DFT results

At the r²SCAN level, neutral Hfᵢ in tetragonal HfZr₆In (space group P4/mmm) (32-atom cell) shows a density of states within about 0.4 eV of the Fermi level of 1.055 states/eV per atom.